First-principles data

Crystal	Space group	Case	Functional	Result
As2Co2O5	P-1	-	r2SCAN+U	atomic volume 13 Å³ per atom
KBe4P3	P4/mmm	-	HSE06	computed smallest direct band-gap energy Eg,dir 1.65 eV
Sc2SiTi	Pbcm	-	r²SCAN	atomic volume 20 Å³ per atom
As4Si3	P-43m	-	r²SCAN	theoretical density 4.22 g/cm^3; E_compound − E_competing phases 68 meV per atom; cohesive energy 3.69 eV/atom
Ga9W	Cm	-	r²SCAN	atomic volume 19 Å³ per atom
AsNaSr	P4/nmm	(001) facet	r²SCAN	specific surface energy 0.6 J/m²
Al4Be15O21	P31m	-	G₀W₀@r2SCAN, before the exciton	computed G₀W₀ quasiparticle gap (excitonic effects neglected) 10.52 eV
TlRuO4	P2/c	-	r²SCAN	maximum local moment m_max 1.32 μB; volume magnetization μ0M 0.00 T; magnetic energy difference ΔE = E_other − EFM (lowest-energy other order) -110 meV per magnetic atom